Computed values

Within RPBE//rev-vdW-DF2, the surface reaction CH$_{3}$CH(CH$_{3}$)OH* → CH$_{3}$CH(CH$_{2}$)OH* + H* over Ru(0001) in the presence of 2.5 adsorbed acac groups per nm² (1.59 nm² cell, acac: acetylacetonate) (remark: the clean surface's cell may differ in width) is found to have an energy of the transition state less that on the clean surface, both relative to the gas of 0.39 eV.
single Re atom on free-standing ML 1T-PtSe$_{2}$ with a top-bottom Se vacancy pair at the shortest possible separation was studied in rev-vdW-DF2 on r²SCAN+rVV10 geometries (remark: the same calculation in r2SCAN+rVV10 missed its lab check; may not be converged), where its energy relative to the free atom (at the transition state for passing through) equals -4.49 eV.
Within LAK on r²SCAN geometries, an In atom (bonded to 6 O; 2.76 Å from the defect) at interstitial H (charge +1; as a hydroxyl; nearest metals Ga at 2.5 Å, In at 2.6 Å, In at 2.8 Å, In at 2.8 Å and In at 3.1 Å) in amorphous mixed oxide of indium, gallium and zinc in the atomic proportions 2:3:1 (remark: such values missed their lab check, which had only other elements; a learned potential made the glass) is found to have a quadrupole coupling C_Q of ¹¹⁵In of 156 MHz.
Carbon on the sulfur site in ordered ZnSe$_{0.25}$S$_{0.75}$ (P$\bar{4}$3m) (chemically ordered alloy, elemental reservoirs (Δμ$_{i}$ = 0 for all species)) was studied in r²SCAN with HSE06 band edges (remark: not checked against measurements), where its formation energy with Fermi level in mid gap equals 5.65 eV and its most stable charge with Fermi level in mid gap equals -1 e.
An F atom (bonded to Xe) of intact adsorbed XeF2 on amorphous HfO2 with 6.7 F per nm² (coverage 0.84 per nm²) was studied in r²SCAN+rVV10 (remark: one small patch, and a learned potential made the glass; the surface is metastable, as it has a lower form; at best metastable, as a reacted form is lower), where its bond length F-Xe equals 1.95 Å and its height above the adsorbate-free surface's top heavy atom equals 2.4 Å.
Within rev-vdW-DF2, the band of the antisymmetric Si-C stretch of CH3 bonded to Si (mixed with the Al-O stretch of OH bonded to two Al; rock of CH3 bonded to Si; 2 modes per cell) at the reacting site before the step O-SiMe3* + AlMe3 → O-AlMe2* + SiMe4 (earlier: SiMe3(NMe2) binds at O-H and loses NMe2 as HNMe2) on hydroxylated α-Al$_{2}$O$_{3}$(0001) with a bridging OH density of 15.3 nm⁻² (1.4 nm² surface cell) (remark: such values missed their lab check in r2SCAN+rVV10) is found to have a harmonic wavenumber (intensity-weighted mean) of 648 cm-1.
Within vdW-DF2, O$_{2}$ adsorbed on the bare (0001) facet of Re (coverage 0.95 per nm², reacted: split into 2 × O (on Re), 1 O-O bond opened) (remark: the same calculation in r2SCAN+rVV10 missed its lab check; other products may be lower) is found to have a reactive adsorption energy from the gas (negative if exothermic) of -7.01 eV.
Antimony on the gallium site in beta-Ga$_{2}$O$_{3}$ (C2/m) (on Ga bonded to 6 O at 2.00 Å on average, magnetization 1 μB per cell at charge +1 and 0 μB per cell at charge 0) was studied in HISS (remark: one charge is never the lowest (negative U)), where its mass-weighted displacement ΔQ between the charge states (+1/0) equals 2.52 amu^½ Å and its largest displacement of an atom between the charge states (+1/0) equals 0.25 Å.
Within LAK on r²SCAN geometries, an O atom (bonded to 2 In and 2 Ga; 3.99 Å from the defect) at an O vacancy (charge 0; the missing O was bonded to 3 Ga; nearest metals Ga at 1.9 Å, Ga at 2.2 Å, Ga at 2.4 Å, Ga at 2.6 Å and Ga at 3.9 Å) in amorphous In-Ga oxide (In:Ga = 1:5) (remark: such values missed their lab check; a learned potential made the glass) is found to have a quadrupole coupling C_Q of ¹⁷O of 1.86 MHz.
Within binary-encounter-Bethe (BEB) theory on Hartree-Fock orbitals with an ωB97M-V threshold, gaseous SeMe(tBu) (name: (tert-butyl)(methyl)selenium) (remark: this method missed its lab check) is found to have a peak total electron-impact ionization cross section of 17.9 Å².
Bi substituting for Al at the Σ9 (221)[1-10] symmetric tilt grain boundary in fcc Al (one Bi atom per 0.48 nm² of boundary, pulled along its normal at 0 K with the lateral lattice held, 80-site bicrystal 5.6 Å across at its narrowest with boundaries 14 Å apart) was studied in DFT (r2SCAN) (remark: a rearranged structure's, as it gave way in part first, so it may depend much on the loading steps), where its mean lateral stress (at the highest normal stress, tension positive) equals 4.6 GPa and its shear stress on the boundary plane (at the highest normal stress) equals 0.5 GPa.
Within harmonic transition-state theory on optB88-vdW//rev-vdW-DF2, the surface reaction SiI$_{3}$N(C(CH$_{3}$)(NCH$_{3}$))(CH$_{3}$)(ads) → SiI$_{2}$N(C(CH$_{3}$)(NCH$_{3}$))(CH$_{3}$)(ads) + I(ads) on CoSi$_{2}$(110) (Co/Si termination) (remark: the same calculation in rev-vdW-DF2 missed its lab check on barriers; the saddle has no imaginary mode on a rigid slab; DFT didn't follow the whole path) is found to have a log10 of the backward rate constant in s⁻¹ (300 °C, per site at unit coverages) of -7.6 and a log10 of the reaction probability per collision from the gas (300 °C) of -0.1.
The oxygen-hydrogen pair (O$_{\mathrm{i}}$–H$_{\mathrm{i}}$) in A-La$_{2}$O$_{3}$ (charge -1, at a 6-fold site of O, C2h symmetry, local vibrational mode: the 3rd highest of 5) was studied in DFT (r2SCAN) (remark: the structure may be metastable in r2SCAN), where its isotope shift of the harmonic wavenumber (D in place of the defect's H) equals -287.7 cm-1 and its harmonic H/D wavenumber ratio (D in place of the defect's H) equals 1.359.
the second TS in the aqueous Cd-Te bond-breaking reaction between HBr and the Cd(OH)(H$_{2}$O)$_{2}$-TeH cluster model of CdTe (3 further explicit waters, etchant at 1 mol/L, its parts already together, a path on which the metal first binds the new group; at this point: Cd-O forms and Cd-Te breaks) was studied in B3LYP-D4/C-PCM, where its Cd-Te distance (bond to the leaving group) equals 3.818 Å, its magnitude of the imaginary frequency equals 44 cm-1, its Cd-O distance (forming bond) equals 2.375 Å and its angle between the forming bond and the bond to the leaving group equals 68 degrees.
An O atom (bonded to 2 Ga and 1 Zn; 3.51 Å from the defect) at interstitial H (charge -1; as H on metal; nearest metals Ga at 1.6 Å, Ga at 3.3 Å, Ga at 3.4 Å, Ga at 3.5 Å and Ga at 3.5 Å) in Ga-Zn-O in the amorphous phase (Ga:Zn at. ratio 2:1) was studied in DFT (r2SCAN) (remark: not checked against measurements; a learned potential made the glass; usually not the lowest form at this charge; without the cell's charged background, about 0.2 eV higher per unit of positive charge; with the core hole its sign may differ), where its initial-state O 1s binding-energy shift (relative to its element's mean in the defect-free film) equals -0.31 eV and its initial-state O 1s binding-energy shift (relative to the same atom without the defect) equals 0.02 eV.
Within DFT (r2SCAN), an argon interstitial in ordered Mg$_{0.5}$Zn$_{0.5}$O (Pmc2$_{1}$) (ordered phase of the alloy) is found to have a distance from the Ar atom to its nearest neighbour, Mg (charge 0) of 2.22 Å.
An O atom (bonded to 1 In and 2 Ga; 3.56 Å from the defect) at an O vacancy (charge 0; the missing O was bonded to 1 In and 2 Ga; nearest metals Ga at 1.2 Å, In at 2.2 Å, Ga at 2.6 Å, Ga at 2.8 Å and Ga at 3.5 Å) in In-Ga-O in the amorphous phase (In:Ga at. ratio 1:2) was studied in DFT (r2SCAN) (remark: such values missed their lab check; a learned potential made the glass; the sign means little, as η is near 1), where its quadrupole coupling C_Q of ¹⁷O equals 2.22 MHz and its field-gradient asymmetry η equals 0.99.
One He atom in amorphous GeO2 (at one cell's bottleneck, in a ring of 7 Ge and 7 O atoms, centred 1.95 Å from the nearest atom of the undisturbed glass, closest contact He to O 2.32 Å) was studied in r²SCAN+rVV10 (remark: a learned potential made the glass), where its length of the hop over the barrier equals 4.4 Å, its largest net move of an atom of the glass in the hop over the barrier equals 0.2 Å, its barrier of that single hop from its shallower side (at coarser settings) equals 0.08 eV and its barrier of that single hop from its deeper side (at coarser settings) equals 0.46 eV.
Within DFT (r2SCAN), (111) cleavage through a layer of substitutional Ag on Cu sites in Cu (Fm$\bar{3}$m) (Ag coverage 9.04 atoms nm⁻² or 1 per 2 primitive 1×1 cells, no net cell charge, cleavage through a 2.06 Å interlayer gap, Ag on the relaxed free surface after separation) is found to have a Bader charge of Ag of -0.08 e, a shortest Ag-Ag distance of 2.527 Å and a height of Ag above the outermost host atom of 0.41 Å.
cubic SrTiO$_{3}$ (Pm-3m) with Cl/(Cl+O) = 2.08% (1.0×10²¹ cm⁻³) (neutral dopants in a periodic supercell, undoped r2SCAN lattice parameters, without SOC) was studied in DFT (r2SCAN) (remark: not checked against measurements; forms that distort the whole host were lower), where its Fermi level above the conduction band edge (undoped host with as many electrons in jellium) equals 0.153 eV.
One Ne atom in non-crystalline ZrSiO$_{4}$ (most stable site in a single supercell, center 2.81 Å from the nearest unperturbed host atom, shortest guest–host distance d(Ne–O) = 2.83 Å, static) was studied in r²SCAN+rVV10 (remark: a learned potential made the glass), where its harmonic wavenumber of the guest with the glass held still (highest mode) equals 110 cm-1, its harmonic wavenumber of the guest with the glass held still (2nd highest mode) equals 60 cm-1 and its harmonic wavenumber of the guest with the glass held still (3rd highest mode) equals 40 cm-1.
PdSi (Pnma) (MnP-type phase, lattice parameters b < a < c, shear deformation in the (101)[010] system with relaxation of the other stresses) was studied in DFT (r2SCAN), where its true shear stress (at 1.4% shear strain) equals 1.17 GPa, its true shear stress (at 3.5% shear strain) equals 2.90 GPa, its true shear stress (at 7% shear strain) equals 5.64 GPa, its true shear stress (at 10.5% shear strain) equals 7.98 GPa, its true shear stress (at 12.2% shear strain) equals 8.90 GPa and its true shear stress (at 14% shear strain) equals 9.60 GPa.
An ordered alloy with Sn substituting for 1 of 8 Al atoms in AlN (P6$_{3}$mc) (Al$_{7}$SnN$_{8}$ ordered on the wurtzite lattice, uncharged cell, space group Cm (No. 8)) was studied in DFT (r2SCAN) (remark: good to about 1 Å³), where its volume change per Sn atom (from the pure host) equals 11.7 Å³.
Within unimolecular rate theory on CCSD(T)//PBE0-D3(BJ), gaseous RhI3 (10 Pa in 100 Pa of N2) (remark: the same calculation in ωB97M-V missed its lab check on main-group rates; the fastest channel needs a change of spin, so may be far slower; a large T1 diagnostic; the program warned about an electronic state; a ground state's spin is unsure) is found to have a log10 of an upper bound on the total one-step unimolecular decomposition rate in s⁻¹ (100 °C) of -12.8, a log10 of an upper bound on the total one-step unimolecular decomposition rate in s⁻¹ (200 °C) of -7.7, a log10 of an upper bound on the total one-step unimolecular decomposition rate in s⁻¹ (300 °C) of -4.5 and a log10 of an upper bound on the total one-step unimolecular decomposition rate in s⁻¹ (400 °C) of -2.3.